formula, space group, system, method, result
In2BP3, #119, -, PET-MAD-S 1.6 (machine-learned potential), bulk modulus B 86 GPa
ordered In0.25Ga0.75Te0.75S0.25, #156, -, rVV10, formation enthalpy -0.39 eV atom⁻¹
NiCu3Ag2, #164, +2% uniaxial strain along [0001], OFR2, electronic DOS in a window of about ±0.2 eV centered on the Fermi energy 0.463 states/eV per atom; strain energy 2.917 meV atom⁻¹; uniaxial normal stress (compression negative) 3.339 GPa
Ca4Sc6O13, #217, -, rigid-ion Morse (force field), cell volume per atom 18.9 Å³/atom